DFT results

## Rb2NaAmI6 in R-3m
r2SCAN+rVV10 results
energy above the convex hull: 75 meV atom⁻¹
cohesive energy of the solid: 2.89 eV/atom
mass density: 4.41 g/cm3
E_form (SOC): -1.479 eV/atom

## Fe9Ti7O24 in P1
r2SCAN+U results
energy above the convex hull: 15 meV atom⁻¹
mass density: 4.81 g/cm3